Within rev-vdW-DF2, the reaction Sc(Me-amd)Cp2* → ScCp2* + Me-amd* on Al/Sc-terminated Al3Sc(111) precovered with 6.9 H per nm² (2.03 nm² cell, Me-amd: N,N'-dimethylacetamidinate) (remark: this method missed its lab check on clean surfaces' barriers; the search may have missed a lower arrangement of the layer; any barrier to entering the layer is left out; only an estimate, as no saddle converged; further bonds break past the saddle) is found to have an E_TS − E(gas-phase reactant) of 0.17 eV.
the reaction Si3H8* → SiH3SiHSiH3* + H* on Si-terminated C54-TiSi2(111) precovered with 15.4 F per nm² (1.36 nm² cell) was studied in rev-vdW-DF2 (remark: this method missed its lab check on clean surfaces' barriers; the layer has a lower arrangement that the search missed; the surface itself rearranges; counts from the reactant's rearranged layer; the top may be too high, as its layer is in a higher form than the reactant's; may include a further rebuilding of the surface), where its E_TS − E(gas-phase reactant) equals 2.12 eV.